First-principles data

At the r2SCAN molecular dynamics level, one impact of a neutral 25 eV Kr atom on initially bare Si(100), with buckled dimers (p(2×2)), after adding 10.2 Cl per nm² (incident along the normal, aimed at a point 0.1 Å from the highest Si atom, on a line that passes 1.85 Å from Cl 1.0 Å above the top and 0.10 Å from Si at the top, slab at 0 K) (remark: one trajectory, not a mean) shows a residual kinetic energy of the retained atoms when the run ends at 779 fs of 3.64 eV, a change in potential energy ΔU at the end of the trajectory, t = 779 fs of 7.42 eV and a heat carried away to the surrounding material via damping during the entire 779 fs simulation of 11.67 eV.